Computed values

formula & symmetry & functional & remark & result \\
\hline
TaV2AsO8 & Imm2, #44 & r2SCAN meta-GGA & - & maximum magnetic moment on an individual atom 1.44 μB; μ0M 0.00 T; lowest energy among non-FM spin configurations, referenced to FM -4 meV per magnetic atom \\
CuICl & P21/c, #14 & r2SCAN+rVV10 & - & maximum magnetic moment on an individual atom 0.44 μB; μ0M 0.00 T; lowest energy among non-FM spin configurations, referenced to FM -30 meV per magnetic atom \\
Na2V4O9 & P4/n & r2SCAN+U+rVV10 & - & maximum magnetic moment on an individual atom 0.69 μB; μ0M 0.00 T; lowest energy among non-FM spin configurations, referenced to FM -6 meV per magnetic atom \\
KTiF3 & I4/mcm, #140 & r2SCAN+rVV10 & the magnetic order is undecided & maximum magnetic moment on an individual atom 1.35 μB; μ0M 0.00 T \\
lithium nickel oxide (LiNiO2) & Cc, #9 & r2SCAN meta-GGA & the magnetic order is undecided & maximum magnetic moment on an individual atom 0.83 μB; μ0M 0.35 T; lowest energy among non-FM spin configurations, referenced to FM 1 meV per magnetic atom \\
NaMn2F6 & Pc, #7 & r2SCAN+U & the magnetic order is undecided & maximum magnetic moment on an individual atom 3.85 μB; μ0M 0.89 T; abs(P(EF)) 100 %; lowest energy among non-FM spin configurations, referenced to FM 0.0 meV per magnetic atom \\
MnCo4Ga & Cmmm, #65 & r2SCAN meta-GGA & - & maximum magnetic moment on an individual atom 3.40 μB; μ0M 1.72 T; abs(P(EF)) 54 %; lowest energy among non-FM spin configurations, referenced to FM 129.2 meV per magnetic atom \\
CsNiWBr6 & F-43m, #216 & r2SCAN+rVV10 & the magnetic order is undecided & maximum magnetic moment on an individual atom 1.76 μB; μ0M 0.00 T; lowest energy among non-FM spin configurations, referenced to FM 0.0 meV per magnetic atom \\
AgNiCrF6 & F-43m, #216 & DFT (PBE) & - & maximum magnetic moment on an individual atom 2.43 μB; μ0M 0.48 T; lowest energy among non-FM spin configurations, referenced to FM 21 meV per magnetic atom \\
RbSnS2 & R-3m, #166 & r2SCAN meta-GGA & the magnetic order is undecided & maximum magnetic moment on an individual atom 0.04 μB; μ0M 0.02 T; abs(P(EF)) 16 %; lowest energy among non-FM spin configurations, referenced to FM 0.0 meV per magnetic atom \\
AlWF6 & C2/m, #12 & r2SCAN+U & - & maximum magnetic moment on an individual atom 1.50 μB; μ0M 0.35 T \\
LiPdGaF6 & P-31c, #163 & r2SCAN meta-GGA & - & maximum magnetic moment on an individual atom 1.47 μB; μ0M 0.00 T; lowest energy among non-FM spin configurations, referenced to FM -8 meV per magnetic atom \\
Mn4CoIrGa2 & Pmn21 & r2SCAN meta-GGA & - & maximum magnetic moment on an individual atom 3.64 μB; μ0M 0.00 T; abs(P(EF)) 0.0 %; lowest energy among non-FM spin configurations, referenced to FM -133 meV per magnetic atom \\
NbVOF5 & P1 & r2SCAN+U & the magnetic order is undecided & maximum magnetic moment on an individual atom 2.11 μB; μ0M 0.33 T; lowest energy among non-FM spin configurations, referenced to FM 0.0 meV per magnetic atom \\
TaNiIr2 & P4/mmm, #123 & r2SCAN meta-GGA & - & maximum magnetic moment on an individual atom 0.47 μB; μ0M 0.15 T; abs(P(EF)) 32 %; lowest energy among non-FM spin configurations, referenced to FM 28 meV per magnetic atom \\
K2CoH6 & I4/mmm, #139 & r2SCAN meta-GGA & the magnetic order is undecided & maximum magnetic moment on an individual atom 0.87 μB; μ0M 0.00 T; lowest energy among non-FM spin configurations, referenced to FM 0.0 meV per magnetic atom \\